## ScSbTe₃ [Pnma, no. 62], interstitial Te, in the growth that favours it most
r2SCAN+rVV10 with HSE06 band edges results
remark: further charges may be stable
defect formation energy at mid-gap: 1.91 eV

## m-ZrO₂, zirconium–oxygen divacancy
PBE0 results
remark: the host may rearrange around v_O–v_Zr(+1); the host may rearrange around v_O–v_Zr(0)
charge-state transition level (0/+1) referenced to the VBM: 1.92 eV